[DFT-r2SCAN] rhombohedral perovskite AlLaO3, vacancy–vacancy complex (VO–VO), charge 0, atom: Al with 4 O at 1.90 to 1.91 Å, 1.9 Å from the defect (remark: the vacancy's electrons may be shared out unevenly): net Bader charge on Al in the ground state = 1.17 e, Al Bader charge variation ΔQ with respect to the perfect lattice = -1.35 e
[DFT-HSE06] monoclinic O2Zr (No. 14), In-for-Zr substitution (InZr), charge +1, spin 1, about C1 symmetry, nucleus: O with 3 Zr at 2.10 to 2.17 Å and 1 O at 2.32 Å, 5.07 Å from the atom with the most spin (remark: a lower, rearranged state exists): integrated p spin density inside the atomic PAW sphere = 0.256 electrons